Calculated properties

| compound | system | method | conduction band minimum below the vacuum level [eV] |
|---|---|---|---|
| AgInI₂ | 2D form, uniaxially strained by -0.8% along a shortest lattice vector | GGA-PBE | 3.44 |